Simulation summary

r²SCAN gives a neutral Sc-site vacancy in ScMn3Mg2S8 [#12] (in the scandium-rich limit) (remark: ends as Mg on Sc's site, 4.4 Å from a vacancy of Mg) a change in total magnetization of -0.4 μB.
r²SCAN gives a neutral Mn-site vacancy in Mn2ZnS4 [#227] (in the manganese-rich limit) (remark: ends as Zn on Mn's site beside a vacancy of Zn) a change in total magnetization of -7 μB.
r²SCAN predicts that a neutral Nb vacancy in NbVP [Pnma] (Nb-rich) (remark: ends as V on Nb's site beside a vacancy of V) has a change in total magnetization of 0.0 μB.
r²SCAN gives a neutral Zr vacancy in Zr2Zn [I4/mmm] (Zr-rich) (remark: ends as Zn on Zr's site beside a vacancy of Zn) a change in total magnetization of 0.0 μB.
r2SCAN+rVV10 gives a neutral Ge vacancy in SnGeTe2 [R3m] (Ge-rich) (remark: ends as Sn on Ge's site, 4.6 Å from a vacancy of Sn) a change in total magnetization of 0.0 μB.
r²SCAN predicts that a neutral Nb-site vacancy in CrNbP [#62] (in the niobium-rich limit) (remark: ends as Cr on Nb's site beside a vacancy of Cr) has a change in total magnetization of -5 μB.
r²SCAN predicts that a neutral Sc vacancy in Sc2TiRh5B2 [P4/mbm] (Sc-rich) (remark: ends as Ti on Sc's site beside a vacancy of Ti) has a change in total magnetization of 0.0 μB.
r²SCAN gives a neutral Sn-site vacancy in Sn3GaZr5 [#193] (in the tin-rich limit) (remark: ends as Ga on Sn's site beside a vacancy of Ga) a change in total magnetization of 0.0 μB.